ZrTi2Te6 (P-31m); LDA; DOS near E_F (about ±0.4 eV) 0.486 states/eV per atom
delafossite YCuO2 (R-3m), (10-10) surface, 7.1 Å film; GGA-PBEsol; calculated band-gap energy 0.00 eV; vs experimental value: bulk YCuO2 (phase not stated): optical gap 3.5 eV